DFT results

At the DFT (r2SCAN) level, orthorhombic W3SiO8 (No. 71) shows a mean bond length at the W site for 6-fold coordination of 2.029 Å.
At the r2SCAN+D3(BJ) level, monoclinic Ta2W2S3Se5 (No. 8) shows a mean bond length at the W site for 6-fold coordination of 2.512 Å.
According to rVV10, orthorhombic V4Nb2MoWTe16 (No. 38) has a mean bond length at the W site for 6-fold coordination of 2.773 Å.
At the r2SCAN+D3(BJ) level, orthorhombic Ta2MoWS8 (No. 25) shows a mean bond length at the W site for 6-fold coordination of 2.418 Å.